| Compound | Symmetry | Functional | Remark | Result |
|---|---|---|---|---|
| AlNi2ZrY | Imm2, No. 44 | DFT (LDA) | doubtful: it includes the strain energy of another functional's geometry | energy of formation -0.51 eV per atom |
| V4W | I4/m, No. 87 | MACE-MPA-0 (machine-learned potential) | - | volume 13.9 Å³ per atom |